First-principles data

crystal	space group	system	method	remark	result
Re substituting for Mo at the Σ3 (111)[1-10] symmetric tilt grain boundary in bcc Mo	-	one Re atom per 0.17 nm² of GB area, tension normal to the GB at 0 K, lateral lattice parameters fixed, 30-site bicrystal, minimum width 4.5 Å, GB spacing 14 Å	r2SCAN	not checked against measurements; too small to tell from the scatter between runs	change in ideal tensile strength (ITS) with respect to the undoped grain boundary -0.9 %
AlCl2I(ads) on Al3Ti(110) with Al termination	-	-	r2SCAN+rVV10//rev-vdW-DF2	the same calculation in rev-vdW-DF2 missed its lab check on binding energies	Gibbs free energy change on adsorption (harmonic) at 200 °C and 10 Pa -0.92 eV; Gibbs free energy change on adsorption (harmonic) at 300 °C and 10 Pa -0.65 eV; Gibbs free energy change on adsorption (harmonic) at 400 °C and 10 Pa -0.39 eV
La dopant on the Hf site at the 180° (010) domain wall in orthorhombic Pca2_1 Hf0.5Zr0.5O2	-	with the tetragonal pattern reversed and the polar layers in register, which is locally Pbca, cations ordered in planes that alternate along c, at +1% biaxial strain across the polar axis, charge -1, defect at (0, 0, 0) of the non-polar parent's cell, one defect per 53 Å² of wall, wall moving with oxygen crossing the cation plane	r2SCAN+rVV10	not checked against measurements; uncorrected for its images' field, which can attract the wall	migration barrier for the domain-wall step through the defect, easier direction 0.774 eV; energy barrier for the domain wall to step through the defect in the harder direction 0.854 eV; overall energy barrier for the domain wall to pass the defect, easier direction 0.869 eV; overall energy barrier for the domain wall to pass the defect, harder direction 0.957 eV
4H-SiC	-	Co_i migration, path: the lowest for long-range travel within one plane, charge +1	r2SCAN	the supercell may bias an open shell's anisotropy; not checked against measurements	lowest principal value of the migration dipole tensor, P_saddle − ⟨P_ground⟩ with the ground state averaged over its orientations (positive when it dilates the lattice) -0.4 eV; intermediate principal component of the activation elastic dipole, saddle point minus orientation-averaged ground state (positive if it expands the crystal) 8.5 eV; largest principal value of the saddle-point elastic dipole tensor relative to the orientationally averaged ground-state dipole tensor (positive for lattice expansion) 18.1 eV
aqueous oxidation of the Si-H bond of Si-H on the dimer of a nine-atom cage cut from Si(100) and capped with H (a cluster model of silicon) by H2O2	-	1 M etchant, +3 explicit H2O, multi-step oxidation	r2SCAN-D4/SMD//B3LYP-D4	this method missed its lab check; the change with temperature is unreliable	log10 of the reaction rate per bond in 1/s from the Eyring equation at 80 °C with 1 M etchant -2.7
a-In–Ga–Zn–O with cation ratio In:Ga:Zn = 1:1:4	-	Zn atom (bonded to 4 O at 1.97 to 2.06 Å), quenched structure 2, no defects	LAK on r2SCAN geometries	such values missed their lab check; a learned potential made the glass	⁶⁷Zn NQCC (C_Q) -18.2 MHz
monoclinic InGaZnO4 (indium gallium zinc oxide)	P2/m	S_O, Ga and Zn ordered in rows, charge +1, spin 1/2, on the O site with 2 Ga and 2 Zn at a mean 2.03 Å, about Cs symmetry, nucleus: O with 1 Ga at 1.87 Å and 2 Zn at 1.99 to 2.00 Å, 2.78 Å from the atom with the most spin, mean of 2 alike	HSE06	this charge is never the stable one	¹⁷O A-tensor eigenvalue of smallest magnitude -13.5 MHz; oxygen-17 hyperfine interaction tensor eigenvalue with the middle absolute value -13.7 MHz; largest-magnitude principal value of the ¹⁷O hyperfine tensor -60.7 MHz; core correction A_1c to the ¹⁷O Fermi-contact hyperfine coupling 13.1 MHz
vacuum-separated Hf0.5Zr0.5O2 (110) slab containing 4 cation planes and constructed from the non-centrosymmetric orthorhombic structure (space group Pca2_1)	-	polar axis: c, ordering: alternate Hf and Zr planes, adsorbates: none	one-shot HSE06 on r2SCAN+rVV10 orbitals and geometries	not checked against measurements; the k-mesh can miss a band edge	ionisation energy I (mean of top and bottom faces) 6.76 eV; electron affinity averaged over both surfaces 1.44 eV; calculated band gap E_g (counting any surface states) 5.32 eV
Nb2O5 in the amorphous state	-	reaction Nb-O + H2O → Nb-OH + H-O of one molecule with one Nb-O bond, at a typical Nb–O–Nb linkage of 163°, breaking bond 2 Å, target Nb bonded to 6 O, leaving O to 2 Nb	transition-state theory on r2SCAN+rVV10	not checked against measurements; a learned potential made the glass; other bonds change too; includes the molecule's move from another atom, where it may react more easily; rough, as the saddle's unstable mode wasn't resolved; the attacked bond doesn't fully break; no tunnelling or back reaction	base-10 logarithm of the ZPE-inclusive rate prefactor in s⁻¹ at 25 °C 13.2; base-10 logarithm of the ZPE-inclusive rate prefactor in s⁻¹ at 400 °C 12.8; base-10 logarithm of the ZPE-inclusive rate prefactor in s⁻¹ at 900 °C 12.7
2H-MoTe2	P63/mmc	C_i	DD-RSH-CAM	a lower state may be missing; a charge may not be stable; this method missed its lab check on levels	ZPL (e⁻ capture at q = +1) 0.86 eV; E_rel (e⁻ capture at q = +1) 0.31 eV; ⟨ħω⟩ (e⁻ capture, initial q = +1) 34 meV; lower-bound estimate of the Huang–Rhys parameter S for electron trapping in charge state +1 8.9; classical NMP barrier (e⁻ capture, initial charge state +1) 0.25 eV; peak photon energy emitted if electron capture by the +1 charge state is radiative 0.55 eV
amorphous TiO2 film surface with an areal OH density of 4.1/nm²	-	reaction MoO2Cl2 → MoO2Cl* + Cl*, simulation cell cross-section 1.46 nm²	r2SCAN+rVV10	one patch of a glass that a learned potential made	r(Mo–O) for the bond formed, product structure 2.10 angstrom; r(Cl–Ti) for the bond formed, product structure 2.25 angstrom
bare C54 TiSi2(001) surface	-	reaction HfI4 → HfI3* + I*, simulation cell cross-section 1.57 nm²	r2SCAN+rVV10	other bonds change too; the saddle may be that of another motion; the slab has a lower form	Hf–I separation at the saddle point for the bond that breaks 5.27 angstrom; lower bound on the imaginary frequency of the transition state 28 cm^-1; zero-point energy correction to the transition-state energy relative to the separated reactants 0.02 eV
isolated Kr⁰–Tc⁰ atom pair	-	sign convention: + for a positive Tc end, state: lowest found	scalar-relativistic r2SCAN	-	electric dipole moment μ(r = 0.3 Å) -1.87 D; electric dipole moment μ(r = 0.35 Å) -2.31 D; electric dipole moment μ(r = 0.4 Å) 4.48 D; electric dipole moment μ(r = 0.45 Å) -0.17 D; electric dipole moment μ(r = 0.5 Å) -0.54 D; electric dipole moment μ(r = 0.6 Å) -1.53 D
the reaction CH2C(C)CCHCHC* → CCHCHC* + CH2CC* on Ru(0001)	-	-	optB88-vdW//rev-vdW-DF2	not checked against measurements	reaction energy with each species adsorbed separately -0.29 eV
elementary step CH2* + * → CH* + H* on θ-CuAl2(001) with Al termination	-	-	optB88-vdW//rev-vdW-DF2	the same calculation in rev-vdW-DF2 missed its lab check; the surface itself rearranges	barrier height from the adsorbed reactant to the transition state 1.38 eV
a-InZnO (In:Zn = 2:1)	-	O atom (bonded to 3 In; 3.06 Å from the defect) at an O vacancy (charge +2; the missing O was bonded to 3 In; nearest metals In at 2.2 Å, In at 2.2 Å, In at 2.8 Å, In at 3.3 Å and In at 3.6 Å)	LAK on r2SCAN geometries	such values missed their lab check; a learned potential made the glass; includes a lasting rearrangement of the glass	nuclear quadrupole coupling constant C_Q of ¹⁷O 2.99 MHz
AlCl2I on Al/Ir-terminated IrAl(110)	-	-	detailed balance with unit sticking on optB88-vdW//rev-vdW-DF2	the same calculation in rev-vdW-DF2 missed its lab check on binding energies	log10 of the desorption rate constant in s⁻¹ at 200 °C -10.3; log10 of the desorption rate constant in s⁻¹ at 300 °C -5.6; log10 of the desorption rate constant in s⁻¹ at 400 °C -2.3
isolated Si⁰–As⁰ atom pair	-	lowest electronic state found, head-on collision, vs. center-of-mass energy	scalar-relativistic PBE0	not checked against measurements	distance of closest approach at 1000 eV 0.4868 angstrom; distance of closest approach at 3000 eV 0.3215 angstrom
chlorine-terminated Si(001)-2×1 surface with SB steps in the rebonded configuration	-	reaction Si2H6(g) + Cl* → SiH3* + SiH3Cl(g) (exchange with a surface group; the two bonds swap partners) at a surface Si atom that is rebonded to a step, periodic surface cell, 4.73 nm²	HSE06-D3(BJ)//r2SCAN+rVV10 with a CCSD(T) cluster correction	not checked against measurements; includes a rearrangement after desorption	overall kinetic barrier for reaction and desorption (largest cumulative climb between any state and a later one) 2.48 eV
surface reaction RhO(chd)(ads) → RhO(ads) + chd(ads) on Rh(111)	-	chd: 1,3-cyclohexadiene	harmonic transition-state theory on optB88-vdW//rev-vdW-DF2	the same calculation in rev-vdW-DF2 missed its lab check on barriers; DFT didn't follow the whole path	log10 k_fwd (s⁻¹) at 200 °C 3.3; log10 k_fwd (s⁻¹) at 300 °C 4.7; log10 k_fwd (s⁻¹) at 400 °C 5.8; base-10 logarithm of the per-site reverse rate constant in s⁻¹ at 300 °C and unit coverages 7.7
bare monoclinic-phase HfO2 (-111) substrate	-	surface Hf atom (bonded to 6 O, and to P of the adsorbate; 1.1 Å below the adsorbate-free surface's top heavy atom) beside intact adsorbed PH3, adsorption density 0.76 nm⁻²	PBEsol ΔSCF on r2SCAN+rVV10 geometries	its lab check passed, but had no case like this; less sure for a transition metal in a compound	Hf 4f7/2 BE shift from the substrate signal 0.19 eV
substitution equilibrium [TiO(OH)4]²⁻ + C6H6O2 ⇄ [TiO(C6H4O2)(OH)2]²⁻ + 2 H2O in aqueous medium	-	ligand, in any protonation state: catecholate	r2SCAN-D4/SMD//B3LYP-D4 with no outer waters	not checked against measurements, and ωB97M-V/SMD's mean absolute error on binding constants is 8.1 log units	decimal logarithm of the equilibrium constant K at 25 °C 13.5
a-In–Ga–Zn–O with cation ratio In:Ga:Zn = 1:3:6	-	O atom (neighbours Zn at 1.90 Å (which has 2 O), Zn at 2.08 Å (4 O), Zn at 2.12 Å (4 O), Zn at 2.18 Å (4 O), Zn at 2.23 Å (5 O); 3.05 Å from the defect) at an O vacancy (charge +1; the missing O was bonded to 1 Ga and 3 Zn; nearest metals Zn at 1.7 Å, Zn at 2.0 Å, Zn at 2.6 Å, Ga at 2.7 Å and Ga at 3.4 Å)	HSE06 on r2SCAN geometries	a learned potential made the glass; this form is never the stable one in HSE06	local s spin magnetization inside the PAW sphere 0.006 electrons; p-orbital spin population in the atom's PAW sphere 0.051 electrons
scission of SiH3N(CH3)2* into SiH2N(CH3)2* and H* on the (011) face of PtSi terminated by Si (axes b < a < c)	-	-	r2SCAN+rVV10//rev-vdW-DF2	the same calculation in rev-vdW-DF2 missed its lab check; DFT didn't follow the whole path	barrier height from the adsorbed reactant to the transition state 0.34 eV; transition-state energy relative to the gas-phase reactant -1.29 eV
aqueous reaction between the OH⁻ anion and SiH2F-H that breaks the Si–H bond	-	associative pathway, 3 additional explicit waters, etchant concentration 1 mol/L	DLPNO-CCSD(T)/CBS//B3LYP-D4 plus ωB97M-V/SMD solvation	this method missed its lab check	reactant-complex free energy at 25 °C, referenced to the free reactants 33.7 kJ/mol; Gibbs free energy of the intermediate (adduct) relative to the separated reactants at 25 °C -17.7 kJ/mol; G(TS2) − G(separated reactants) for Si–H cleavage with 2 H transfers at 25 °C 44.0 kJ/mol; Gibbs free energy of the product complex relative to the separated reactants at 25 °C -103.6 kJ/mol
cleavage of the Ge–O bond by H3PO4 in water for the GeH2(SiH3)-OH cluster model of SiGe	-	associative pathway, 3 additional explicit waters, etchant concentration 1 mol/L	PBE0-D3(BJ)/SMD//B3LYP-D4	this method missed its lab check	free energy of activation ΔG_act (25 °C, max. rise from reactants or any prior minimum) 44.8 kJ/mol; log10 of the reaction rate per bond in 1/s from the Eyring equation at 25 °C with 1 M etchant 4.9
the reaction Al(N(CH3)2)F2* → AlF2* + N(CH3)2* on NiAl(110)	-	-	non-spin-polarized r2SCAN+rVV10//rev-vdW-DF2 in VASP	the same calculation in rev-vdW-DF2 missed its lab check; these minima needn't be the lowest	ΔE‡_fwd relative to the local minimum adjoining the TS on the reactant side 0.433 eV; reverse barrier height measured from the first local minimum past the saddle point 0.027 eV
rock-salt MgO	-	Cd_Mg, neutral charge state, defect density 1×10²⁰ cm⁻³	PBEsol (partly with r2SCAN force constants) + T-matrix and Boltzmann transport	the same calculation in r2SCAN missed its lab check	relative decrease in lattice thermal conductivity κ_L at room temperature 24 %; Δ(1/κ) at room temperature 5.8 m K/kW
monoclinic ZrO2	P21/c	Cu_i migration, path: the lowest for long-range travel within one plane, charge +1	HSE06	not checked against measurements	lowest principal value of the migration dipole tensor, P_saddle − ⟨P_ground⟩ with the ground state averaged over its orientations (positive when it dilates the lattice) -1.9 eV; intermediate principal component of the activation elastic dipole, saddle point minus orientation-averaged ground state (positive if it expands the crystal) 13.0 eV; largest principal value of the saddle-point elastic dipole tensor relative to the orientationally averaged ground-state dipole tensor (positive for lattice expansion) 18.1 eV
MoP2	Cmc21	-	optB88-vdW//rev-vdW-DF2	not checked against measurements	formation free energy at 200 °C with harmonic phonons, referenced to solid Mo and black phosphorus -0.483 eV atom⁻¹; formation free energy at 300 °C with harmonic phonons, referenced to solid Mo and black phosphorus -0.477 eV atom⁻¹; formation free energy at 400 °C with harmonic phonons, referenced to solid Mo and black phosphorus -0.471 eV atom⁻¹
H2S adsorbed on amorphous Al2O3 with 7.2 F per nm²	-	coverage 0.90 per nm², intact	HSE06-D3//r2SCAN+rVV10	not checked against measurements; one small patch, and a learned potential made the glass; the surface is metastable, as it has a lower form; a bond of the surface opens	energy of adsorption, negative when adsorption is favorable -0.94 eV
isolated N⁰–Cu⁰ atom pair	-	lowest electronic state found, head-on collision, vs. center-of-mass energy	scalar-relativistic PBE0	not checked against measurements	distance of closest approach at 1 eV 1.365 angstrom; distance of closest approach at 3 eV 1.289 angstrom; distance of closest approach at 10 eV 1.142 angstrom; distance of closest approach at 30 eV 0.956 angstrom; distance of closest approach at 100 eV 0.727 angstrom; distance of closest approach at 300 eV 0.543 angstrom